Calculated properties

transition-state theory on r²SCAN+rVV10 run on amorphous HfO2 with 6.7 OH per nm², reaction [C8H17O3P]H* + Hf(NMe2)4 → [C8H17O3P]Hf(NMe2)3* + HNMe2 (Hf(NMe2)4 = tetrakis(dimethylamido)hafnium) at a full inhibitor layer of octylphosphonic acid (bound by OctPO3H2 + OH* → PC8H17O3* + H* + H2O; 5.0 per nm²), less one molecule per cell,, 1.19 nm² cell, gas at 10 Pa (remark: not checked against measurements; from a constrained structure, not a true saddle; one patch of a glass that a learned potential made; the final products' energy is unknown; the reference layer relaxed to a lower form; with estimated vibrations) finished: log10 of the net rate per site in s⁻¹, ignoring competing reactions (150 °C) = -53.0, log10 of the net rate per site in s⁻¹, ignoring competing reactions (250 °C) = -44.4, log10 of the net rate per site in s⁻¹, ignoring competing reactions (350 °C) = -38.5
transition-state theory on HSE06-D3(BJ)//r²SCAN+rVV10 run on methylated amorphous SiO2 (a model of SiOCH), with 2.8 Si-CH3 and 1.4 OH per nm², carrying the product of O-H* + Ru(acac)2(CO)2 → O-Ru(acac)(CO)2* + Hacac, reaction Ru(acac)(CO)2* + H2 → RuH(CO)2* + Hacac, 1.45 nm² cell, gas at 10 Pa (remark: not checked against measurements; one patch of a glass that a learned potential made; the slab may have a lower form) finished: log10 of the net rate per site in s⁻¹, ignoring competing reactions (150 °C) = -3.5, log10 of the net rate per site in s⁻¹, ignoring competing reactions (250 °C) = -2.4, log10 of the net rate per site in s⁻¹, ignoring competing reactions (350 °C) = -1.7, log10 of the net rate per site in s⁻¹, ignoring competing reactions (450 °C) = -1.1
transition-state theory on optB88-vdW//r²SCAN+rVV10 run on bare Cu(111), reaction Ru(tmm)(CO)3 → Ru(CO)3* + tmm* (Ru(tmm)(CO)3 = tricarbonyl(trimethylenemethane)ruthenium) at a full inhibitor layer of benzenethiol (bound by PhSH → C6H5S* + ½ H2; 5.4 per nm²), less one molecule per cell,, 1.48 nm² cell, gas at 10 Pa (remark: not checked against measurements; a lower path may exist; from a constrained structure, not a true saddle; includes a rearrangement of the surface; the final products' energy is unknown; the inhibitors move aside, over an unknown barrier; the top may be a constrained point on the way into the layer; with estimated vibrations) finished: log10 of the net rate per site in s⁻¹, ignoring competing reactions (150 °C) = -48.1, log10 of the net rate per site in s⁻¹, ignoring competing reactions (250 °C) = -39.2, log10 of the net rate per site in s⁻¹, ignoring competing reactions (350 °C) = -33.0
transition-state theory on r²SCAN+rVV10 run on clean TiN (100) facet, reaction [C6H5N]H* + Y(MeCp)3 → [C6H5N]Y(MeCp)2* + MeCpH (Y(MeCp)3 = tris(methylcyclopentadienyl)yttrium) at a full inhibitor layer of aniline (bound by aniline → C6H6N* + ½ H2; 4.5 per nm²), less one molecule per cell,, 1.78 nm² cell, gas at 10 Pa (remark: not checked against measurements; from a constrained structure, not a true saddle; the final products' energy is unknown; with estimated vibrations) finished: log10 of the net rate per site in s⁻¹, ignoring competing reactions (150 °C) = -37.7, log10 of the net rate per site in s⁻¹, ignoring competing reactions (250 °C) = -31.0, log10 of the net rate per site in s⁻¹, ignoring competing reactions (350 °C) = -26.4